Simulation summary

| Crystal | Space group | System | Method | Remark | Result |
|---|---|---|---|---|---|
| tetragonal BaSc2HfO6 | P4/mmm | - | PBEsol | doubtful | hole effective mass (harmonic mean over directions) 0.999 m_0 |
| rhombohedral Sc2CaTiO6 | R3 | - | r2SCAN | - | calculated direct gap E_g,dir 3.889 eV |
| Fe3CoPdNi | Amm2 | +1.5% uniaxial strain along [001] | EAM (force field) | - | cell volume per atom 12.1 Å³ per atom |
| hexagonal Pr2MoN2O2 | P-6m2 | under 2.5 GPa pressure | PBE+U | - | magnetization M 0.74 μ_B/atom |